Calculated properties

| compound | symmetry | system | method | remark | result |
|---|---|---|---|---|---|
| tetragonal PbTiO3(001) thin film (space group P4mm) with platinum (001) top and bottom electrodes shorted together | - | 17 cation planes thick, terminated by PbO, fcc platinum strained to the film, atomically sharp single-domain model, Ba in place of all outermost cations at the top interface, polarized away from the top interface, planes counted from the interface the polarization leaves | r²SCAN+rVV10 | not checked against measurements | local density of states at the Fermi energy in cation plane 13 6.8e-05 per eV per cation; local density of states at the Fermi energy in cation plane 14 0.00056 per eV per cation; local density of states at the Fermi energy in cation plane 15 0.0024 per eV per cation; local density of states at the Fermi energy in cation plane 16 0.0094 per eV per cation; local density of states at the Fermi energy in cation plane 17 0.10 per eV per cation |
| single H trapped at an O vacancy in amorphous In–Sc–O with an In:Sc cation ratio of 5:1 | - | - | r²SCAN | a learned potential made the glass; not checked against measurements; in r2SCAN it would probably ionise first at some sites | standard deviation among sites of the lowest single-hop barrier for hydrogen hopping from a metal to a hydroxyl, charge state +1 0.36 eV |
| gas-phase dissociation SnMe3(NHMe) → SnMe3 + NHMe | - | - | CCSD(T)//ωB97X-D3(BJ) | not checked against measurements | BDE at 0 K 3.05 eV |
| cubic GaAs | F-43m, no. 216 | C substituting for Ga at the Ga-core Lomer edge dislocation, Burgers vector 1/2⟨110⟩, line along ⟨110⟩, glide plane (001), core structure: 5/7 ring, one defect per 16.0 Å of line | HSE06 on r²SCAN geometries | the same calculation in r2SCAN missed its lab check in Si; includes the potential of a charged line, which depends on the cell; the crystal between the cell's cores is strongly sheared | E_b to the dislocation (q = +1, E_b > 0 attractive) 2.27 eV |
| bare bixbyite In2O3(111) | - | F atom (bonded to 3 In of the surface) of reacted ClF3 (split into ClF2 (on In and O) and F (on In)), coverage 0.56 per nm² | r²SCAN ΔSCF on r²SCAN+rVV10 geometries | its lab check passed, but had no case like this; other products may be lower | F 1s binding energy (referenced to the vacuum level of the adsorbate-free surface, calibrated to one measured line) 689.66 eV |
| amorphous In-Ga-Zn oxide (In:Ga:Zn = 1:3:6) | - | Ga atom (neighbours O at 1.82, 1.83 and 1.90 Å; H at 1.70 Å; nearest metal Zn at 3.08 Å; 1.7 Å from the defect) at an O vacancy holding one H (charge +1; as H on metal; the missing O was bonded to 1 Ga and 2 Zn; nearest metals Zn at 1.8 Å, Ga at 1.8 Å, Ga at 2.8 Å, Zn at 2.9 Å and Zn at 3.4 Å) | r²SCAN ΔSCF | not checked against measurements; a learned potential made the glass; without the cell's charged background, about 0.2 eV higher per unit of positive charge | ΔE_B(Ga 2p) with respect to the pristine-film Ga average -0.14 eV |
| trigonal Ni2Al3 | P-3m1, no. 164 | vacancy-mediated Fe diffusion, on the Ni sublattice, in a pair with one Ni vacancy | RPBE on r²SCAN geometries | not checked against measurements; the whole cell distorts, so it may depend on the cell's size; activation energies built on it missed their lab check | migration barrier within the (001) plane 2.43 eV; upper-bound activation energy for migration in three dimensions 2.45 eV; highest saddle-point energy for solute jumps, relative to the most stable solute–vacancy pair 2.43 eV |
| initially clean α-Al2O3(1-102) surface with 1.6 O atoms per nm² each replaced by 2 Br | - | surface unit cell of 1.22 nm² | r²SCAN+rVV10 | a rebuilt layer, which a real surface needn't reach | mean net atomic charge (Bader) of added Br with 2 Al neighbors -0.80 e; ⟨d(Br–Al)⟩ for added Br bonded to 2 Al 2.526 Å |
| the aqueous oxidation of the Si-Si bond of SiH(OSiH3)(SiH3)-SiH3 (a cluster model of silicon's native oxide) by ClO⁻ | - | 3 further explicit waters, etchant at 1 mol/L, an alternative to the lowest path found, multistep oxidation | LC-ωPBE-D3(BJ)/SMD//B3LYP-D4 | this method missed its lab check; only the oxidant's O transfer was searched, and its Cl transfer may be much faster | Δ‡G at 25 °C (greatest increase from the reactants or any preceding local minimum) 69.7 kJ/mol |
| a shorted capacitor of polar (Pca21) Hf0.5Zr0.5O2 (001) between Ti-ended TiN(111) electrodes | - | 8 cation planes thick, ordered alloy, rock-salt TiN strained to fit the film, single domain, polarization counted from cubic fluorite, with Sn in place of all the outermost cations at its top interface, polarized away from the top interface | r²SCAN+rVV10 | the same calculation in HSE06 missed its lab check; an interface reacted; the film became distorted at an interface | electron barrier height for polarization directed away from the interface 2.59 eV; E_C − E_F at the interface that the polarisation points towards 0.65 eV; depth of the valence-band maximum below the electrode Fermi level (P away from the interface) 2.00 eV; p-type Schottky barrier with polarisation pointing towards the interface 3.94 eV |
| OH-terminated m-HfO2(-111) (terminal OH: 2.3 nm⁻², bridging OH: 2.3 nm⁻²) | - | Ni atom (in C3NiO3; bonded to 3 C, and to O of the surface) of the adsorbed product of the step Ni(CO)4 → Ni(CO)3* + CO, adsorbate coverage of 0.76 per nm² | r²SCAN ΔSCF on r²SCAN+rVV10 geometries | not checked against measurements; the product may have lower forms; less sure for a transition metal in a compound | XPS chemical shift of Ni 2p3/2 vs. Ni bonded to 4 C in Ni(CO)4(g) -2.00 eV; initial-state contribution to the nickel 2p3/2 chemical shift from nickel with 4 bonded carbon neighbours in Ni(CO)4 vapour -0.90 eV; Ni 2p3/2 final-state shift (screening part only) vs. Ni bonded to 4 C in Ni(CO)4(g) -1.10 eV |
| α-quartz SiO2(10-10) with 7.6 vicinal silanols per nm² | - | ordered monolayer of the aminosilane C12H29NSi (O-H* + R-SiMe2(NMe2) → O-SiMe2R* + HNMe2, R = octyl), Γ = 2.55 molecules nm⁻², 2/cell | rev-vdW-DF2 | - | N_gauche in the tails 0 per cell; average number of molecule–surface bonds 1 per molecule; average Si–O bond length (molecule–surface) 1.71 Å |
| In and Gd co-doped wurtzite AlN (8.33% and 8.33% of cation sites, respectively) | - | fully relaxed, single Al40In4Gd4N48 SQS | r²SCAN+rVV10 | - | basal-plane static dielectric constant at fixed strain 8.91; low-frequency dielectric constant for E ∥ c, clamped cell 10.50 |
| hexagonal La2O3 | - | nearest-neighbor H_i–Ge_La pair, charge +1, spin 1/2, about Cs symmetry, nucleus: O with 1 Ge at 1.88 Å and 3 La at 2.52 to 2.60 Å, 1.88 Å from the atom with the most spin | HSE06 | this charge is never the stable one | ¹⁷O HFC principal value A_ii (lowest in magnitude) -70.2 MHz; ¹⁷O principal hyperfine coupling constant (middle by magnitude) -70.7 MHz; ¹⁷O principal hyperfine coupling constant (largest in magnitude) -124 MHz; core-polarization contribution to the ¹⁷O isotropic hyperfine coupling constant 14.0 MHz |
| F on O's site in amorphous In-Ga-Zn oxide (In:Ga:Zn = 3:1:1) | - | at an O site originally bonded to In at 2.03 Å, In at 2.06 Å, In at 2.09 Å | HISS | a learned potential made the glass; not checked against measurements; one site in one model | Fermi level, counted upwards from the conduction band minimum, at which the ion takes two electrons and parts into a neutral O vacancy and a distant ion (charge +1) 0.44 eV |
| the aqueous cleavage of the Si-Ge bond of Si(GeH3)(OH)2-GeH3 (a cluster model of SiGe) by OH⁻ | - | 6 further explicit waters, etchant at 1 mol/L, associative path | LC-ωPBE-D3(BJ)/SMD//B3LYP-D4 | this method missed its lab check; the change with temperature is unreliable; ωB97M-V's barriers for Ge and SiGe are far above those from measured etch rates | decadic logarithm of the Eyring–Polanyi rate per bond in s⁻¹ at 80 °C with etchant at 1 mol dm⁻³ 4.4 |
| gaseous Fe(C7H9O2)3 (C7H9O2 has SMILES CC(=O)C1=C([O-])CCC1) | - | from the crystal with space group P21/c, 4 formula units per primitive cell, hypothetical packing copied from the Al analogue | r²SCAN on geometries relaxed in each spin | - | energy of the S = 1/2 state relative to the S = 5/2 state 19 kJ/mol; energy of the S = 3/2 state relative to the S = 5/2 state 59 kJ/mol |
| ZrF4 (β polymorph), (-111) surface | - | reaction Zr* + 4 F* + 4 Si(CH3)3(OCH3)(g) → Zr vacancy + Zr(OCH3)4(g) + 4 SiF(CH3)3(g) at a top Zr atom (originally bonded to 6 F), surface unit cell of 1.80 nm² | ωB97M-V//r²SCAN+rVV10 | r2SCAN+rVV10 missed its lab check on which materials etch | overall energy of reaction per atom etched 2.52 eV |
| HfZrO4 | Pc | Ga on Hf's site next to interstitial H, polar orthorhombic phase, Hf and Zr in alternate (001) planes, charge +1, spin 1/2, about C1 symmetry, nucleus: Zr with 7 O at 2.04 to 2.28 Å, 2.14 Å from the atom with the most spin | DD-PBE0 on HSE06 geometries | a lower, rearranged state exists | ∫(ρ↑ − ρ↓) dV over the atom's Voronoi cell -0.008 electrons |
| amorphous mixed oxide of indium, gallium and zinc in the atomic proportions 5:1:6 | - | O atom (bonded to 4 In; 3.70 Å from the defect) at interstitial H (charge -1; as a hydroxyl; nearest metals In at 2.7 Å, Zn at 2.7 Å, Ga at 2.8 Å, Zn at 2.8 Å and Zn at 3.3 Å) | LAK on r²SCAN geometries | such values missed their lab check; a learned potential made the glass; it may ionize in a larger cell; metals trap two of the electrons, and in HSE06 such forms are almost never as stable as charge +1 | ¹⁷O C_Q -2.35 MHz |
| GaN | - | nearest-neighbor V_N–Mn_Ga pair, charge +2, spin 3/2, about Cs symmetry, nucleus: Ga with 4 N at 1.94 to 1.98 Å, 3.27 Å from the atom with the most spin | HSE06 | may be spin-contaminated; the isotropic part lacks core polarization | ⁶⁹Ga A-tensor eigenvalue of least magnitude 20.7 MHz; intermediate-magnitude principal value of the ⁶⁹Ga hyperfine tensor 21.3 MHz; largest-magnitude principal value of the ⁶⁹Ga hyperfine tensor 24.9 MHz |
| lone Pd adatom at a square-microfaceted A step on Au(111) | - | - | r²SCAN+rVV10 | this method missed its lab check on barriers | diffusion barrier for hops on the terrace above the step 0.149 eV; barrier to adatom hopping along the ascending step edge, on the lower terrace side 0.592 eV; step-down diffusion barrier via the hopping mechanism, relative to the upper-edge site 0.587 eV; excess energy of the hop-down transition state over the terrace-hop transition state 0.373 eV; step-edge exchange barrier for downward transport, referenced to the adatom at the upper edge 0.170 eV; additional step-edge barrier for exchange descent, taken as descent saddle energy minus terrace saddle energy -0.044 eV |
| hydroxylated rutile SnO2(110), with 4.7 terminal OH and 4.7 bridging OH per nm² | - | ordered monolayer of the silanetriol C4H12O3Si (O-H* + R-Si(OH)3 → O-Si(OH)2R* + H2O, R = butyl), 4.66 molecules per nm², 2 per cell | rev-vdW-DF2 | this kind of calculation missed its lab check; sensitive to the slab's thickness; such tilts were far too large; the silanes aren't cross-linked; includes a rearrangement of the surface | average tilt of the tails away from the perpendicular to the surface 15 deg |
| cleavage of RuCl2* into RuCl* and Cl* on CsCl-structured RuSi(110) with Ru/Si termination and 14.4 preadsorbed Si per nm² | - | 0.97 nm² surface supercell | harmonic transition-state theory on rev-vdW-DF2 | this method missed its lab check on clean surfaces' barriers; an adsorbed state may be short-lived; the surface itself rearranges; the saddle has no imaginary mode on a rigid slab; a lower path, on which other bonds change too, may exist | 300 °C reverse rate constant per site at unit coverages, log10(k/s⁻¹) 3.1 |